First-principles data

## MoH(CO)3 adsorbed on Mo(110)
r²SCAN+rVV10//rev-vdW-DF2 results
remark: the same calculation in rev-vdW-DF2 missed its lab check
formation energy referenced to solid Mo and gas-phase CH4, H2O and H2: 2.54 eV

## CCHC adsorbed on Rh(111) with an O precoverage of 13.9 nm⁻², 1.01 nm² cell
rev-vdW-DF2 results
remark: this method missed its lab check on clean surfaces; the surface itself rearranges; the layer rearranges into a higher form than its reference, and a lower one may exist; an adsorbed state may be short-lived
formation energy referenced to gas-phase CH4 and H2: 7.35 eV
shift in adsorption energy vs. the clean surface (positive if weaker): 3.50 eV

## fluorine substituting for oxygen in amorphous InGaZnO4 with a low density of 5.24 g/cm³, mean over sites, Fermi level at the conduction band minimum, against ½F2 and ½O2
HISS results
remark: a learned potential made the glass; not checked against measurements
energy required to form the defect in charge state +1: -0.30 eV

## atomic P adsorbed on Ru(10-15)
rev-vdW-DF2 results
remark: this method missed its lab check
formation energy referenced to gas-phase PH3 and H2: -2.98 eV